According to r2SCAN+rVV10, cleavage on the (0001) plane of Sb2Te3 (diantimony tritelluride) (R-3m) (tetradymite structure, cut between atomic planes 2.98 Å apart, with Te outermost on both sides) has a longitudinal elastic stiffness along the plane's normal of 33 GPa.
According to DFT-r2SCAN, cleavage on the (211) plane of NbC (columbium carbide) (Fm-3m) (a cut that shares one atomic plane's atoms between the two sides, with C outermost on one side and Nb on the other) has a longitudinal elastic stiffness along the plane's normal of 583 GPa.